At the r2SCAN+rVV10 level, HgGa2Te4 [I-42m] shows a mass per unit volume of 6.37 g/cm³, a formation energy ΔEcp relative to the most competing phases of 11 meV/atom and a cohesive energy Ec of 2.72 eV/atom. When HgGa2Te4 (defect chalcopyrite or defect stannite) is measured, the density is 6.42 g/cm³ (298 K).